With r2SCAN+U, we obtain for CoSeO4·5H2O (P-1) (remark: the magnetic order is undecided) a net magnetization of 0.1 μB/atom. With r²SCAN, we obtain for LiSi3P3 (Pmc2_1, No. 26) a volume of 20 A^3/atom.